DFT results

When rhombohedral gallium aluminum oxide (GaAlO3) (R3c, rhombohedral) is calculated with DFT-r2SCAN, the a is 4.879 Å, the cell length c is 13.19 Å, the density is 5.301 g/cm3, the average nearest-neighbor distance is 1.880 Å and the average distance between Al and its 6 nearest neighbours is 1.920 Å.

When the (010) surface of monoclinic lanthanum nickel silicide (La3Ni4Si2) (C2/m, monoclinic) (6.0 Å thick) is calculated with HSE12, the electron work function is 3.14 eV.

When monoclinic Ga2Al8P4SbAs5 (C2, monoclinic) is calculated with DFT-HSE06, the average distance between As and its 4 nearest neighbours is 2.448 Å and the average distance between Sb and its 4 nearest neighbours is 2.584 Å.

We ran DFT-r2SCAN on monoclinic Tl2RuCl2Br4(110) surface (C2/m, monoclinic) (22.6 Å thick) and found that its surface energy σ is 0.08 J m⁻².